wurtzite AlN with Gd on 16.7% of the cation sites, (0001) film at +3% biaxial strain, one quasi-random Al40Gd8N48 cell, uniform polarization reversal through the layered hexagonal structure; r2SCAN+rVV10 (remark: not checked against measurements); switching barrier: 256.8 meV per formula unit; energy of the reversed state relative to the start, with the dopants left in place: 3.9 meV per formula unit
polar orthorhombic (Pca21) HfO2 with Ce on 6.25% of the cation sites, (001) film at -2% biaxial strain, one quasi-random Hf30Ce2O64 cell, lowest unconstrained path found for polarization reversal in 32 formula units; DFT (r2SCAN) (remark: not checked against measurements; the path passes a structure below both polar states); switching barrier: 36.3 meV per formula unit